Simulation summary

Q: What does rev-vdW-DF2 give for the reaction Co(EtCp)2(g) + 14 NH3(g) → Co(s) + 14 HCN(g) + 23 H2(g) (remark: this method missed its lab check, putting depositions too far uphill)?
A: The electronic reaction energy ΔE<sub>r</sub> is 30.41 eV, the reaction free energy ΔG(T = 200 °C, p<sub>i</sub> = 1 bar for each gas) is 11.05 eV, the reaction free energy ΔG(T = 300 °C, p<sub>i</sub> = 1 bar for each gas) is 8.12 eV and the reaction free energy ΔG(T = 400 °C, p<sub>i</sub> = 1 bar for each gas) is 5.13 eV.

Q: What does HSE06 give for In on Hf's site next to Nb on Hf's site in monoclinic HfO2 in P21/c (net spin 1 μB at charge +1 and 0 μB at charge 0)?
A: The mass-weighted displacement ΔQ between charge states +1 and 0 is 3.22 amu^½ Å and the max. atomic displacement, +1/0 is 0.17 Å.

Q: What does r2SCAN+rVV10 give for the reaction O-AlCl2* + H2O2 → O-AlCl(OOH)* + HCl (co-reactant's ligand exchange; following O-H* + AlCl3 → O-AlCl2* + HCl; the grafted Al is bonded to one O and one OH of the surface) on α-cristobalite SiO<sub>2</sub>(101) with a single-silanol surface concentration of 4.9 × 10¹⁴ cm⁻² (slab area 1.63 nm² per cell)?
A: The TS bond length of the new H-Cl bond is 1.79 Å, the TS bond length of the new Al-O bond is 1.87 Å, the TS bond length of the scissile O-H bond is 1.04 Å and the TS bond length of the scissile Al-Cl bond is 2.94 Å.

Q: What does r2SCAN on r2SCAN+rVV10 geometries give for a Br atom (bonded to 2 Ga of the surface) of reacted HBr (split into Br (on Ga) and H (on O)) on clean β-Ga<sub>2</sub>O<sub>3</sub>(010) slab (adsorbate coverage of 0.73 per nm²) (remark: the surface is metastable, as it has a lower form; other products may be lower)?
A: The ground-state q<sub>Bader</sub>(Br) is -0.46 e, the Br Bader charge (core-hole state, incl. hole charge) is 0.16 e and the core-hole-induced increase in the adsorbate's Bader electron count (overestimates CT) is 0.38.